Calculated properties

[TPSS] Au2SnSb (P-6m2): density of states within about 0.2 eV of the Fermi energy = 0.418 states/eV per atom
[MVS] YB6 (Pm-3m), +2% biaxial strain in the (110) plane: density of states within about 0.2 eV of the Fermi energy = 0.118 states/eV per atom
[PBEsol+SOC] NbPt2Ni (I4/mmm): density of states within about 0.2 eV of the Fermi energy = 0.494 states/eV per atom
[PBEsol+D3(BJ)-ATM] 1T-NbTe2, -1.6% uniaxial strain along [11-20]: density of states within about 0.2 eV of the Fermi energy = 0.627 states/eV per atom, average Fermi velocity = 4.883 10⁵ m/s, strain energy = 1.998 meV/atom, tension-positive uniaxial stress = -1.789 GPa
[GGA-PBEsol] Ti3Sn2N5 (C2/m): density of states within about 0.2 eV of the Fermi energy = 0.429 states/eV per atom
[PBEsol+D3(BJ)] RbCd4Bi3 (P4/mmm): density of states within about 0.2 eV of the Fermi energy = 0.201 states/eV per atom
[r2SCAN meta-GGA] KRhBr6 (R-3) (remark: doubtful: a missing or small moment may come from starting with too little spin, or none): density of states within about 0.2 eV of the Fermi energy = 1.059 states/eV per atom
[DFT-LDA] Mg3Cu3Bi4 (P-43m) (remark: doubtful): density of states within about 0.2 eV of the Fermi energy = 0.362 states/eV per atom